DFT results

| formula | symmetry | method | remark | E_f [eV atom⁻¹] |
|---|---|---|---|---|
| YHf3N4 | P63/mmc | r2SCAN meta-GGA | - | -1.91 |
| AuCuPS4 | I-4, No. 82 | DFT (PBEsol) | - | -0.16 |
| Mn4NiGa5 | P4/mmm, No. 123 | DFT (PBEsol) | - | -0.21 |
| YBi2Cu3O6 | C2/m, No. 12 | r2SCAN meta-GGA | - | -1.50 |
| Cr6AlP | Pm-3, No. 200 | RPA@r2SCAN | - | -0.21 |
| Cd2SnSe3S | Cc, No. 9 | DFT (PBEsol) | - | -0.39 |
| Mn4CuC2As | P-6m2, No. 187 | PET-OMat-S (machine-learned potential) | - | -0.02 |
| Cr3Ni5 | Cmmm, No. 65 | PET-OMat-S (machine-learned potential) | - | 0.04 |
| Y2MnZn4Ga3 | P-4m2 | DFT (PBEsol) | - | -0.36 |
| Ti3SnO | Pm-3m, No. 221 | SevenNet-0 (machine-learned potential) | - | -1.34 |
| Sr4PdCuZn2 | P-62m, No. 189 | PET-OMat-S (machine-learned potential) | - | -0.32 |
| AgLuS2 | R-3m, No. 166 | rMS-RPBEl | doubtful: it includes the strain energy of another functional's geometry | -1.17 |
| IrTeBr | C2/m, No. 12 | rMS-RPBEl | doubtful: it includes the strain energy of another functional's geometry | -0.11 |
| C20H28Se4 | P-1, No. 2 | r2SCAN+D3(BJ) | - | -0.06 |
| Au3SbO4 | P-43n, No. 218 | DFT-LDA | doubtful: it includes the strain energy of another functional's geometry | -0.23 |
| PdIn2 | I4/mcm, No. 140 | r2SCAN meta-GGA | - | -0.44 |
| ordered Sn0.625Ge0.375O | P4mm, No. 99 | rev-vdW-DF2 | - | -1.35 |
| ordered Ru2Si0.5Ge0.5 | Pmc21, No. 26 | HSE06 hybrid DFT | - | -0.35 |
| MgCu2F12 | P-4m2, No. 115 | r2SCAN+D3(BJ) | doubtful | -1.39 |
| Y3ScAl4O12 | Pm | HSE06 hybrid DFT | - | -3.46 |
| HfTa3SiC2 | Cmcm, No. 63 | MACE-MPA-0 (machine-learned potential) | - | -0.64 |
| C14H14Cl2N2OZn | P-1 | SevenNet-0 (machine-learned potential) | doubtful: it includes the strain energy of another functional's geometry | -0.27 |
| Mo2AlN | P63/mmc, No. 194 | vdW-DF-cx | doubtful: it includes the strain energy of another functional's geometry | -0.41 |
| Sc8Sn4TeSe3 | R-3m, No. 166 | PET-OMat-S (machine-learned potential) | - | -1.01 |